ωB97X-D3(BJ) gives gaseous TaCl4(StBu)⁺ (doublet, cation of: (tert-butanethiolato)tetrachlorotantalum) a largest ∠Cl–Ta–S of 137 deg.